N₂O on the 2×1 Ge(100) surface, each dimer half OH- and half H-terminated, with the OH ends all on one side of the row, coverage 0.78 per nm², reacted: split into N2 (unbound) and O (on Ge), 1 N-O bond opened; RPBE-D3//r²SCAN+rVV10 (remark: not checked against measurements; other products may be lower); reactive adsorption energy from the gas (negative if exothermic) -2.91 eV